Calculations on SrLa₂ZrO₆ [R-3] with GGA-PBEsol yield an incompressibility of 95 GPa.
With LDA, we obtain for SrGa₂Al₄ [Cmmm] a formation energy of -0.23 eV per atom.
Calculations on ordered Sr₂AsBr₀.₅I₀.₅ [R-3m] with GGA-PBEsol yield a harmonic average of the effective mass of holes over crystal directions of 0.557 m0, a GH of 18.35 GPa, a Hill-averaged Young's modulus of 45.71 GPa, a c11 of 60.66 GPa and a c12 of 18.01 GPa.
Calculations on Al5Si [Cmmm] with AM05 yield a density of electronic states g(E) within roughly 0.2 eV on either side of the Fermi level of 0.407 states/eV per atom.